Calculated properties

## LiTaO3 (R3c), cleavage fracture on (01-12) planes, isostructural with LiNbO3, split between atomic planes initially 1.03 Å apart, exposing Li on one face and O on the opposite face
r²SCAN results
remark: not checked against measurements
peak traction (in rigid separation): 25.2 GPa
opening at the peak traction: 0.45 Å

## gaseous Ni(Me-amd)2, name: bis(N,N'-dimethylacetamidinato)nickel
binary-encounter-Bethe (BEB) theory on Hartree-Fock orbitals with an ωB97M-V threshold results
remark: not checked against measurements; its ionization threshold is unsure
peak total electron-impact ionization cross section: 30.2 Å²
electron energy at the peak of the ionization cross section: 83 eV

## amorphous In-Zn oxide (In:Zn = 2:1), In atom (bonded to 5 O at 2.04 to 2.17 Å) (the lower in coupling of 2 such), defect-free, quenched sample 6
LAK on r²SCAN geometries results
remark: such values missed their lab check, which had only other elements; a learned potential made the glass
quadrupole coupling C_Q of ¹¹⁵In: -191 MHz

## ZrN (Fm-3m), tensile axis [100], superimposed isotropic tension held at 2 GPa, remaining stresses relaxed, with the hydrostatically expanded crystal as the stress and strain reference
RPBE results
remark: not checked against measurements; in r2SCAN an instability sets in before the peak
ideal tensile strength (first peak of the true stress): 23.9 GPa
engineering tensile strain at the peak stress: 12.5 %

## Ir(cyclo[CCHCHCHCH])(CH2CHCHCH2) adsorbed on Ir(100)
rev-vdW-DF2 results
remark: an adsorbate's ring lies on the surface, and has nearly left its metal
shortest bond from adsorbate Ir to surface Ir: 2.56 Å
shortest bond from adsorbate C to surface Ir: 2.08 Å
longest C-C bond length within the adsorbate: 1.52 Å
longest Ir-C bond length within the adsorbate: 2.15 Å

## bixbyite In2O3 (Ia-3), Mn on In's site, C2-symmetric In site, charge +1, 3 unpaired electrons, no free-carrier scattering, 1e20 defects/cm³, 300 K, relaxation-time approximation
r²SCAN + T-matrix and Boltzmann transport results
remark: this method missed its lab check on dopants that give free carriers; the defect's scattering is probably a little low; leaves out scattering by the defect's spin or reorientation
phonon frequency (below which 50% of the heat is carried): 1.5 THz
phonon mean free path (below which 50% of the heat is carried): 130 nm

## zinc-blende GaP (F-43m), interstitial H atom neighboring Si incorporated on the Ga sublattice, charge +1, spin 1/2, about C3v symmetry, nucleus: P with 4 Ga at 2.34 to 2.36 Å, 3.56 Å from the atom with the most spin, mean of 3 alike
HSE results
remark: this charge is never the stable one; the isotropic part lacks core polarization
isotropic ³¹P hyperfine coupling a: 32.0 MHz
axial ³¹P hyperfine coupling b (A∥ = a + 2b): 3.93 MHz

## bulk crystalline AlF3 (R-3c), etch reaction AlF3(s) + iPrOH(g) → AlF2(OiPr)(g) + HF(g)
RPBE//r²SCAN+rVV10 results
remark: only r2SCAN+rVV10 has a lab check's verdict
overall reaction energy per atom removed: 2.34 eV

## h-BN (P6_3/mmc), B vacancy, at the measured lattice, charge 0, spin 1/2, about C2v symmetry, nucleus: B with 3 N at 1.44 to 1.45 Å, 3.72 Å from the atom with the most spin, mean of 2 alike
PBEsol on HSE06 geometries results
remark: may be spin-contaminated
isotropic ¹¹B hyperfine coupling a: 7.56 MHz
axial ¹¹B hyperfine coupling b (A∥ = a + 2b): 1.37 MHz
quadrupole coupling eQVzz/h of ¹¹B: 3.41 MHz
net spin on the atom (in its Voronoi cell): 0.007 electrons

## a-InGaZnO (In:Ga:Zn = 10:1:1), O atom (bonded to 4 In; 3.34 Å from the defect) at interstitial H (charge -1; as a hydroxyl; nearest metals In at 2.6 Å, In at 2.6 Å, In at 2.8 Å, In at 2.9 Å and Zn at 2.9 Å)
r²SCAN results
remark: not checked against measurements; a learned potential made the glass; metals trap two of the electrons, and in HSE06 such forms are almost never as stable as charge +1; includes a lasting rearrangement of the glass; without the cell's charged background, about 0.2 eV higher per unit of positive charge; with the core hole its sign may differ
initial-state O 1s binding-energy shift (relative to its element's mean in the defect-free film): -0.03 eV
initial-state O 1s binding-energy shift (relative to the same atom without the defect): -0.11 eV

## reactant complex of the gas-phase protolysis Ta((CH3)3CN)(N(CH3)2)3 + HCOOH → Ta((CH3)3CN)(N(CH3)2)2(HCOO) + HN(CH3)2, spin singlet
PBE0-D3(BJ)//ωB97X-D3(BJ) results
remark: not checked against measurements
enthalpy at 298 K relative to the separated reactants: -47.7 kJ/mol

## the reaction Al(N(CH3)2)2(CH3O)* → Al(N(CH3)2)2* + CH3O* on Al-terminated D023-ZrAl3(110)
r²SCAN+rVV10//rev-vdW-DF2 results
remark: this method puts whole depositions too far uphill
reaction energy (each species adsorbed separately): 0.16 eV

## MoP (P-6m2), C bound to the Mo vacancy, C neighbouring 3 P and 1 Mo, vacancy creation included, C from CH4 precursor giving off H2, Mo removed to its elemental phase
PBEsol on rescaled r²SCAN geometries results
remark: not checked against measurements
solution energy (without zero-point energy): 5.82 eV
solution energy (with zero-point energy from r2SCAN): 5.30 eV

## rutile SnO2, Ru incorporated on the Sn sublattice, charge 0, spin 1, about D2h symmetry, nucleus: O with 3 Sn at 2.06 to 2.07 Å, 4.25 Å from the atom with the most spin, mean of 8 alike
PBEsol on HSE06 geometries results
isotropic ¹⁷O hyperfine coupling a: -0.38 MHz
axial ¹⁷O hyperfine coupling b (A∥ = a + 2b): -0.42 MHz
quadrupole coupling eQVzz/h of ¹⁷O: 6.51 MHz
net spin on the atom (in its Voronoi cell): 0.004 electrons

## heavily Zn-doped γ-InSe (R3m), [Zn] = 3.4×10²⁰ cm⁻³ (2% of In sites), bulk layered crystal, periodic neutral dopants, site beside 3 Se and 1 In (lower half of its layer, along z), undoped r2SCAN+rVV10 lattice, site symmetry 3m, no SOC
r²SCAN on r²SCAN+rVV10 geometries results
remark: the same calculation in HSE06 missed its lab check; another form is close in energy, and other methods may prefer it
calculated change in the band gap on doping (between the host-like band edges): -0.036 eV

## Ag substituting for Al at the Σ3 (111)[1-10] symmetric tilt grain boundary in CsCl-type RuAl, solute concentration per unit boundary area: 3.24 nm⁻²
LAK + Landauer transport results
remark: the same calculation in r2SCAN missed its lab check on pure metals' clean boundaries; may not be converged
specific resistance added to the clean boundary's: -0.41 fΩ m²
specific resistance: 1.12 fΩ m²
mean electron reflection probability: 60.8 %
Landauer conductance per area: 0.5443 ×10¹⁵ S/m²

## HfZrO4 (Pc), N on O's site next to Ta on Hf's site, polar orthorhombic phase, Hf and Zr in alternate (001) planes, charge +1, spin 1/2, on the O site with 2 Hf and 1 Zr at a mean 2.11 Å, about C1 symmetry, nucleus: Zr with 6 O at 2.03 to 2.26 Å and 1 N at 2.28 Å, 2.28 Å from the atom with the most spin
DD-PBE0 on HSE06 geometries results
remark: hardly checked against measurements for such a metal; this charge is never the stable one; the isotropic part is numerically unsure by about 3 MHz; the isotropic part lacks core polarization
isotropic ⁹¹Zr hyperfine coupling a: 8.66 MHz

## Al(CH3CH(CH2)CH3)2I adsorbed on Al/Cu-terminated η2-CuAl(001) (axes b < c < a)
rev-vdW-DF2 results
Al-I bond length within the adsorbate: 2.76 Å

## the aqueous equilibrium [Co(NO3)(H2O)5]²⁺ ⇌ [Co(NO3)(OH)(H2O)4]⁺ + H⁺, ligand, in any protonation state: nitrate
DLPNO-CCSD(T)/CBS//B3LYP-D4 plus ωB97M-V/SMD solvation with no outer waters and a literature proton hydration energy results
remark: the same calculation in ωB97M-V/SMD missed its lab check; the method's mean absolute error on like measurements is 4.4 log units; a closed shell was kept, though an open one is lower
pKa at 25 °C: -3.6

## amorphous Ga-Zn mixed oxide with a molar Ga-to-Zn ratio of 2:1, Zn atom (bonded to 4 O; 2.40 Å from the defect) at interstitial H (charge +1; as a hydroxyl; nearest metals Zn at 2.4 Å, Ga at 2.4 Å, Ga at 2.6 Å, Zn at 2.6 Å and Ga at 2.8 Å)
HSE06 on r²SCAN geometries results
remark: such values missed their lab check; a learned potential made the glass; includes a lasting rearrangement of the glass
quadrupole coupling C_Q of ⁶⁷Zn: 15.4 MHz

## SiO2 (P4_12_12), low cristobalite, (010)[100] shear, all other stress components relaxed
r²SCAN results
strain normal to the plane (at 21% shear strain): -2.5 %
strain normal to the plane (at 24.5% shear strain): -3.5 %
strain normal to the plane (at 28% shear strain): -4.7 %
strain normal to the plane (at 31.5% shear strain): -5.8 %
strain normal to the plane (at 35% shear strain): -6.9 %
strain normal to the plane (at 38.5% shear strain): -8.0 %

## amorphous InGaZnO4 with 6.9 OH per nm², surface In atom (bonded to 4 O; 4.3 Å below the adsorbate-free surface's top heavy atom) beside the adsorbed product of the step O-H* + O-AlMe(OiPr)* → (O)2Al(OiPr)* + CH4 (earlier: AlMe2(OiPr) monomer binds at O-H and loses Me as CH4), coverage 0.86 per nm²
PBEsol ΔSCF on r²SCAN+rVV10 geometries results
remark: its lab check passed, but had no case like this; one small patch, and a learned potential made the glass; the surface is metastable, as it has a lower form; its calibration, in a metal, may not carry over; the product may have lower forms
core-level In 3d5/2 binding energy (from the vacuum level of the adsorbate-free surface, calibrated to one measured line): 448.76 eV

## a single Zr adatom at an A step (with a square microfacet) of Ru(0001)
transition-state theory on RPBE with PBEsol's prefactor results
remark: the same calculation in r2SCAN+rVV10 missed its lab check on barriers
rate per path of hopping on the terrace (25 °C): 1.7e+07 s⁻¹
rate per path of hopping on the terrace (100 °C): 1.8e+08 s⁻¹
rate per path of hopping on the terrace (250 °C): 2.7e+09 s⁻¹
rate per path of hopping on the terrace (400 °C): 1.2e+10 s⁻¹

## monoclinic ZrO2 (P2_1/c), Ni incorporated on the Zr sublattice, charge -2, spin 1, about C1 symmetry, nucleus: Ni with 5 O at 1.98 to 2.27 Å, part of the defect and with the most spin
DD-PBE0 on HSE06 geometries results
remark: transition-metal guests' couplings missed their lab check; much of the isotropic part may be the PAW potential's error; the orbital term is left out, and may be large
isotropic ⁶¹Ni hyperfine coupling a: 70.5 MHz

## bare (1-102)-oriented α-Al2O3 substrate, ordered monolayer of the phosphonic acid C10H6F17O3P (R-PO(OH)2 → RPO3H* + H*, R = 1H,1H,2H,2H-perfluorodecyl, H* on a surface anion)
rev-vdW-DF2 results
remark: this kind of calculation missed its lab check; at one density or more, protons moved, so the layer isn't quite the equation's product
packing density with the lowest energy per molecule (out of 2.05, 2.74 and 3.08): 2.74 molecules/nm²

## HBr-adsorbed rutile TiO2(110) (surface density 7.8 HBr nm⁻², no preadsorbed species), cell area 1.15 nm²
r²SCAN+rVV10 results
remark: a rebuilt layer, which a real surface needn't reach; from a provisional projection; sensitive to the slab's thickness
mean ICOHP of the intact back bonds to Ti after the modification (surface O bonded to 1 H of the added atoms): -4.17 eV

## the reaction Si2Cl6* → 2 SiCl3* on Si-terminated NiSi2(111) precovered with 7.8 Cl per nm², 1.15 nm² cell
rev-vdW-DF2 results
remark: this method missed its lab check on clean surfaces' barriers; only an estimate, as no saddle converged; the clean surface's value is doubtful; it binds differently on the clean surface
energy of the transition state less that on the clean surface, both relative to the gas: 2.11 eV

## amorphous Ga-Zn mixed oxide with a molar Ga-to-Zn ratio of 5:1, O atom (bonded to 2 Ga and 2 Zn at 1.83 to 2.22 Å), quenched, defect-free, sample ID 3
LAK on r²SCAN geometries results
remark: such values missed their lab check; a learned potential made the glass; the sign means little, as η is near 1
quadrupole coupling C_Q of ¹⁷O: -3.15 MHz

## interstitial H in a non-crystalline In-Ga-Sn mixed oxide (In:Ga:Sn = 4:1:1 by moles of metal), 155-atom supercell, sample 2
HISS results
remark: a learned potential made the glass; not checked against measurements
transition level below conduction band (+1/-1, between each charge's most stable site, counting only the hydride at -1): -0.76 eV
transition level below conduction band (+1/-1, between each charge's most stable site): -0.18 eV

## CH3CH2O adsorbed on the (110) face of molybdenum already covered with 2.3 cyclopentadienyl ligands per square nanometer, A = 1.75 nm²
RPBE//rev-vdW-DF2 results
remark: the same calculation in rev-vdW-DF2 missed its lab check on clean surfaces; the clean surface's cell may differ in width
change in adsorption energy from the clean surface (positive if weaker): 0.47 eV

## interstitial H in the near-interface region of the SiO2/GaN(1-100) system, 2.9 Å into the amorphous SiO2 from interface 2, bonded to 1 O at charge +1, bonded to 2 Ga at charge -1, Fermi level at the VBM of GaN, against H2 molecules
r²SCAN results
remark: one site in one model; not checked against measurements
formation energy (charge 0): 2.28 eV

## Hf on Si's site near the interface of pseudomorphic Si0.75Ge0.25 on Si(001), Si0.75Ge0.25 side of interface 1, depth 2.1 Å, 4 Si first neighbours
HSE results
remark: one site in one model; shallow levels aren't counted
stable charge across the gap of Si0.75Ge0.25: 0.00 e